Calculated properties

Formula  Case  Functional  Remark  Result
Pca2_1 HfO2 (111) slab in vacuum (5 cation layers)  polar axis: c, surface substitution: one O by 2 F, substitutions per face: 4, cell area: 45 Å²  PBEsol on r2SCAN+rVV10 geometries  not checked against measurements; includes the effect of the field from its faces' net charge  surface excess energy per unit area, averaged over the top and bottom surfaces and referenced to the crystal and free HF and H2O at 0 K -0.790 J m-2; excess energy over the bulk monoclinic (P21/c) polymorph and free HF and H2O molecules at 0 K -161.4 meV per cation; ΔE per O → 2 F exchange vs. the bare slab (HF in, H2O out, negative if favorable) -1.550 eV
isolated ZrO2(111) slab of 5 cation planes built from the cubic P-43m phase  after replacement of 2 O with 2 NH per 45 Å² on each of the two surfaces  LDA on r2SCAN+rVV10 geometries  not checked against measurements; the film left that phase as it relaxed, and what it became depends on the search  surface excess energy per unit area, averaged over the top and bottom surfaces and referenced to the crystal and free NH3 and H2O at 0 K 2.036 J m-2; excess energy over the bulk monoclinic (P21/c) polymorph and free NH3 and H2O molecules at 0 K 638.5 meV per cation
Pbcn Hf0.5Zr0.5O2 (001) slab in vacuum (2 cation layers)  indexing cell: 5.0 × 5.7 × 5.2 Å, cation order: alternating Hf/Zr planes, adsorbates: none  r2SCAN on r2SCAN+rVV10 geometries  not checked against measurements; the film left that phase as it relaxed, and what it became depends on the search  surface excess energy per unit area relative to the parent crystal, averaged over both sides 1.377 J m-2; ΔE_tot w.r.t. the bulk P21/c phase 1318.4 meV per cation; absolute value of the vacuum-level discontinuity across the film 0.00 eV